{"compound": "millerite (nickel(II) sulfide)", "space_group": "R3m", "method": "r²SCAN", "G [GPa]": 64, "E-modulus [GPa]": 151}
{"compound": "iron(III) selenide (Fe2Se3)", "space_group": "Cmc2_1", "method": "r²SCAN", "E_form [eV per atom]": -0.3}
{"compound": "FeNi2Ge3", "space_group": "Pnma", "method": "r²SCAN", "E_form [eV per atom]": -0.1}
{"compound": "BiRhO3", "space_group": "Pnma", "method": "r²SCAN", "incompressibility [GPa]": 194}